Calculated properties

According to CCSD(T)//ωB97X-D3(BJ), gas-phase dissociative attachment (e + ScO(OH) → OH⁻ + ScO) (remark: not checked against measurements) has an Eth (thermochemical, 0 K) of 2.99 eV.
According to r²SCAN-D4//ωB97X-D3(BJ), the gas-phase dissociative electron attachment e⁻ + Ir(C5Me5)(C2H4)2 → Ir(C5Me5)(C2H4)⁻ + C2H4 (remark: not checked against measurements) has an Eth (thermochemical, 0 K) of 1.44 eV.
At the r²SCAN-D4//ωB97X-D3(BJ) level, the gas-phase ion-pair formation e⁻ + AlCl2(OSiMe3) → AlCl2⁻ + OSiMe3⁺ (rearranged) + e⁻ (remark: not checked against measurements) shows an Eth (thermochemical, 0 K) of 9.49 eV.
At the PBE0-D3(BJ)//ωB97X-D3(BJ) level, the gas-phase dissociative electron attachment e⁻ + GaCl(NMe2)2 → Ga(NMe2)2 + Cl⁻ (remark: not checked against measurements) shows an Eth (thermochemical, 0 K) of 0.97 eV.
At the PBE0-D3(BJ)//ωB97X-D3(BJ) level, the gas-phase dissociative electron attachment e⁻ + TaF(OH) → TaF + OH⁻ (remark: not checked against measurements; a ground state's spin is unsure) shows an Eth (thermochemical, 0 K) of 4.02 eV.
At the r²SCAN-D4//ωB97X-D3(BJ) level, the gas-phase ion-pair formation e⁻ + BMe2(NHMe) → BMe2⁺ + NHMe⁻ + e⁻ (remark: not checked against measurements) shows an Eth (thermochemical, 0 K) of 11.07 eV.
At the PBE0-D3(BJ)//ωB97X-D3(BJ) level, the gas-phase dissociative ionization e⁻ + Ru(PhEt) → Ru⁺ + PhEt + 2 e⁻ (PhEt: ethylbenzene) (remark: not checked against measurements; an atom's spin-orbit lowering may be too small) shows an Eth (thermochemical, 0 K) of 9.11 eV.
At the CCSD(T)//ωB97X-D3(BJ) level, the electron-induced loss of a singly charged chlorine cation from gas-phase ScCl₃ leaving neutral ScCl₂ and 2 free electrons (remark: not checked against measurements) shows an Eth (thermochemical, 0 K) of 18.36 eV.